Simulation summary

We ran ωB97M-V//ωB97X-D3(BJ) on the gas-phase dissociative ionization e⁻ + TiPhCl3 → TiCl3⁺ + Ph + 2 e⁻ (remark: not checked against measurements) and found that its 0 K thermochemical threshold energy is 11.67 eV.

When the reaction Ru(EtCp)2 → Ru(EtCp)* + EtCp* (Ru(EtCp)2 = bis(ethylcyclopentadienyl)ruthenium) at a full inhibitor layer of butanal (bound by butanal → C4H7O* + ½ H2; 5.9 per nm²) on clean Mo(110) surface (at a gas pressure of 10 Pa, in a 1.54 nm² simulation cell) is calculated with transition-state theory on optB88-vdW//r2SCAN+rVV10 (remark: not checked against measurements; a structure isn't fully relaxed; from a constrained structure, not a true saddle; its electronic state is in doubt; the final products' energy is unknown; with estimated vibrations), the log10 of the site-normalized net reaction rate in s⁻¹ at 150 °C, with competing channels neglected is -91.3, the log10 of the site-normalized net reaction rate in s⁻¹ at 250 °C, with competing channels neglected is -74.2 and the log10 of the site-normalized net reaction rate in s⁻¹ at 350 °C, with competing channels neglected is -62.5.

We ran r²SCAN on N_O in a-InGaZnO4 (cooling rate 3 K/ps) (O site, original bond lengths 1.97 Å (Zn) and 2.10, 2.27, 2.45 Å (In)) (remark: a learned potential made the glass; not checked against measurements, and a related check on crystals missed; a single hole may be bound too weakly; one site in one model) and found that its donor ionization energy (+1/0) is 0.75 eV, its charge-state transition level (0/-1) under the CBM is 0.33 eV, its charge-state transition level (+1/0) referenced to the VBM is 0.68 eV and its acceptor ionization energy (0/-1) is 1.10 eV.

When an isolated slab with 5 metal-atom layers built from bulk ferroelectric Pca21 ZrO2 in the (111) orientation (bulk P along [001], HCl surface density of 3 per 46 Å² on each of the two faces) is calculated with r2SCAN+rVV10 (remark: not checked against measurements; it may have no barrier to the lower form; sensitive to the arrangement of H; only metastable), the ΔE_vac (P+ surface minus P− surface) is -2.01 eV and the ionization energy shift with respect to the bare film (referenced to the bulk band edge, average of both faces) is 0.65 eV.

When the aqueous oxidation of the Si-Si bond of Si(SiH3)2(OH)-SiH3 (a cluster model of silicon) by H2O2 (2 further explicit waters, etchant at 1 mol/L, multistep oxidation) is calculated with ωB97M-V/C-PCM//B3LYP-D4 (remark: this method missed its lab check; in ωB97M-V/SMD it lies below a neighboring minimum, so is no barrier from that side), the Gibbs free energy of the first transition state (Si-O bond formation and 2 H transfers) relative to the separated reactants at 25 °C is 96.0 kJ mol⁻¹.

When an O atom (neighbours In at 2.11 Å (which has 4 O), In at 2.19 Å (6 O), In at 2.27 Å (6 O), In at 2.45 Å (5 O); 2.59 Å from the defect) at an O vacancy (charge +2; the missing O was bonded to 3 In; nearest metals In at 2.3 Å, In at 2.5 Å, In at 2.6 Å, In at 2.6 Å and Ga at 3.5 Å) in In-Ga-O in the amorphous phase (In:Ga at. ratio 3:1) is calculated with r²SCAN (remark: such values missed their lab check; a learned potential made the glass), the ¹⁷O quadrupole coupling C_Q (eQV_zz/h) is -4.21 MHz and the η (EFG) is 0.45.

We ran LAK on r2SCAN geometries on an O atom (bonded to 2 Ga and 1 Zn; 2.57 Å from the defect) at an O vacancy holding one H (charge -1; as H on metal; the missing O was bonded to 1 Ga and 2 Zn; nearest metals Ga at 1.8 Å, Zn at 2.0 Å, Zn at 2.6 Å, Zn at 3.2 Å and Zn at 3.7 Å) in amorphous In-Ga-Zn oxide (In:Ga:Zn = 1:1:2) (remark: such values missed their lab check; a learned potential made the glass; it may ionize in a larger cell; metals trap two of the electrons, and in HSE06 such forms are almost never as stable as charge +1; includes a lasting rearrangement of the glass) and found that its ¹⁷O quadrupole coupling C_Q (eQV_zz/h) is 5.03 MHz.

When bis(2,4-dimethylpentadienyl)ruthenium adsorbed on a-HfO2 with a surface OH coverage of 6.7 per nm² (1.19 nm² supercell) is calculated with HSE06-D3(BJ)//r2SCAN+rVV10 (remark: not checked against measurements; one patch of a glass that a learned potential made), the adsorption energy of the intact molecule, negative when bound is -1.72 eV.